When the (11-20) surface of HfTaNbC3 [P3m1] (6.4 Å film) is calculated with r2SCAN meta-GGA, the calculated bandgap is 0.00 eV.
When a (001) slab of tetragonal Ta2CoO6 [P42/mnm] (slab thickness = 4.5 Å) is calculated with r2SCAN meta-GGA, the CBM depth below vacuum is 6.93 eV.
We ran PBE+D3(BJ) on a neutral Pt antisite on the S site (Pt_S) in trigonal Pt3SSe5 [P3m1] (36-site supercell, all Δμ = 0 relative to the elemental phases) and found that its ΔEf is 1.00 eV.
When the (111) surface of Li2O [Fm-3m] (8.0 Å film) is calculated with MACE-MPA-0 (machine-learned potential), the γ_surf is 0.44 J m⁻².
When the (010) surface of In2AlP2Sb [Imm2] (8.6 Å film) is calculated with DFT (PBE), the γ_surf is 0.54 J m⁻².
When trigonal ZnTa2S4 [P-3m1] is calculated with r2SCAN meta-GGA (remark: doubtful), the average DOS within approximately ±0.2 eV of the Fermi level is 0.128 states/eV per atom.
We ran PBEsol+D3 on neutral interstitial Se (Se_i) in trigonal Se [P3221] (27-site supercell, all Δμ = 0 relative to the elemental phases) (remark: doubtful) and found that its ΔEf is 2.66 eV.
We ran HSE06@PBE on a (0001) slab of corundum-type Ga2O3 (slab thickness = 13.4 Å) and found that its ionization energy is 8.19 eV.
We ran r2SCAN meta-GGA on a (010) slab of orthorhombic ordered W0.75Mo0.25Si2 [Cmmm] (slab thickness = 3.9 Å) and found that its average nearest-neighbour interatomic distance is 2.494 Å, its film thickness measured between the outermost atomic centers is 2.470 Å and its minimum nearest-neighbour distance is 2.437 Å.
When a (010) slab of orthorhombic ordered Ge0.5Si0.5O2 [Cmmm] (slab thickness = 12.3 Å) is calculated with DFT (PBEsol), the CBM depth below vacuum is 5.49 eV.
When a (001) slab of tetragonal TaSTe [I-4m2] (slab thickness = 5.2 Å) is calculated with DFT (PBEsol), the E_vac − EF is 4.79 eV.
When a (010) slab of orthorhombic WVSi4 [Cmmm] (slab thickness = 11.7 Å) is calculated with r2SCAN+rVV10 (remark: doubtful: it includes the strain energy of another functional's geometry), the γ_surf is 2.71 J m⁻².
When YAl4N5 [Immm] is calculated with DFT (PBE) (remark: doubtful: it includes the strain energy of another functional's geometry), the E_form is -1.08 eV atom⁻¹.
We ran PBE+D3(BJ) on a neutral S monovacancy (V_S) (site 3 of 7) in monoclinic ordered W0.5Mo0.5S1.75Se0.25 [Pm] (24-site supercell, all Δμ = 0 relative to the elemental phases) and found that its ΔEf is 3.43 eV.
When a neutral Ru monovacancy (V_Ru) in rhombohedral PdRuSi4 [R-3m] (24-site supercell, all Δμ = 0 relative to the elemental phases) is calculated with DFT (PBE), the ΔEf is 1.64 eV.
When trigonal MoTaCN [P3m1] is calculated with DFT (PBEsol), the average DOS within approximately ±0.4 eV of the Fermi level is 0.303 states/eV per atom.